Calculated properties

HgZn₂S₃ in Fdd2, no. 43 / r2SCAN, on the structure from r2SCANh, of the electrons alone, at long wavelengths / refractive index n (r2SCAN): 2.525 / birefringence Δn (r2SCAN): 0.025
Ti₂SnO₆ in P3̄1m, no. 162 / r2SCAN, on the structure from B3LYP, of the electrons alone, at long wavelengths / refractive index n (r2SCAN): 2.386 / birefringence Δn (r2SCAN): 0.272
BaCrO4 in Pnma / r2SCAN, on the structure from r2SCAN, of the electrons alone, at long wavelengths / refractive index n (r2SCAN): 1.856 / birefringence Δn (r2SCAN): 0.007 [measured: refractive index = 1.96 (hashemite, at 589 nm, orthorhombic)]
ferroelectric LiTaO₃ / r2SCAN, on the structure from r2SCAN, of the electrons alone, at long wavelengths / refractive index n (r2SCAN): 2.149 / birefringence Δn (r2SCAN): 0.006 [measured: refractive index = 2.176 (single crystal, n0), size of the birefringence = 0.006 (single crystal, at 589 nm)]
SrZnO2 in Pnma / r2SCAN, on the structure from HSE06, of the electrons alone, at long wavelengths / refractive index n (r2SCAN): 1.971 / birefringence Δn (r2SCAN): 0.044
ordered Hg₀.₂Cd₀.₈Te in R3m, no. 160 / r2SCAN, on the structure from r2SCANh, of the electrons alone, at long wavelengths / refractive index n (r2SCAN): 2.960 / birefringence Δn (r2SCAN): 0.081
ordered CuGaTe₁.₅S₀.₅ in C2, no. 5 / r2SCAN, on the structure from HSEsol, of the electrons alone, at long wavelengths / refractive index n (r2SCAN): 3.218 / birefringence Δn (r2SCAN): 0.045
TmCu3S3 in R-3 / r2SCAN, on the structure from HSE06, of the electrons alone, at long wavelengths / refractive index n (r2SCAN): 2.906 / birefringence Δn (r2SCAN): 0.139
InAsS₃ in Cmc2₁, no. 36 / r2SCAN, on the structure from HSEsol, of the electrons alone, at long wavelengths / refractive index n (r2SCAN): 2.945 / birefringence Δn (r2SCAN): 1.000